Calculations on Fe2NiO24P6Ti3 (#1) with r2SCAN+U yield a magnetisation of 0.16 T.

With r²SCAN, we obtain for IK4O6 (#167) a magnetisation of 0.060 T and a spin polarisation at Fermi level of -100 %.